First-principles data

When GaB2N2P in I-4m2, No. 119 (under an applied pressure of 6 GPa) is calculated with r²SCAN, the volume per atom is 9 Å3/atom. We ran r2SCAN+D3(BJ)-ATM on SrCuGa in P63/mmc, No. 194 and found that its volume per atom is 23 Å3/atom. We ran r²SCAN on YZnGa2Al4 in P4/mmm and found that its volume per atom is 18 Å3/atom. When Pb2As2STe4 in R3m is calculated with rVV10, the volume per atom is 31 Å3/atom. We ran MACE-MPA-0 (machine-learned potential) on Sr2CuInO3Te in P4/nmm, No. 129 and found that its volume per atom is 19 Å3/atom. We ran SevenNet-l3i5 (machine-learned potential) on Hf4N4SO in Cmmm, No. 65 and found that its volume per atom is 19 Å3/atom. We ran WC on ordered Ba1.5Sr0.5HfSe2S2 in P1, No. 1 and found that its volume per atom is 31 Å3/atom. We ran PET-OMAD-S (machine-learned potential) on Lu10CuAu in I4/mmm, No. 139 (+2.4% uniaxial strain parallel to [001]) and found that its volume per atom is 25 Å3/atom. We ran r2SCAN+SOC on Ga4N3As in P3m1, No. 156 and found that its volume per atom is 14 Å3/atom. We ran PET-OMAD-S (machine-learned potential) on Au2Sn in I4/mmm and found that its volume per atom is 19 Å3/atom. We ran r²SCAN on Fe2In3 in P-3m1, No. 164 and found that its volume per atom is 19 Å3/atom. We ran mBEEF on CaSn2Se3 in I4/mmm, No. 139 and found that its volume per atom is 27 Å3/atom.